Calculated properties

Task: estimate the r²SCAN result for thallium aluminum fluoride (TlAlF$_4$) (space group C2/c, monoclinic) (at T = 300 K).
Answer: size of cubic forces relative to harmonic forces in per cent for classical thermal motion 16, four-phonon share of heat-carrying phonon scattering in per cent 21 and percentage of κ$_{lat}$ carried by phonon coherences 19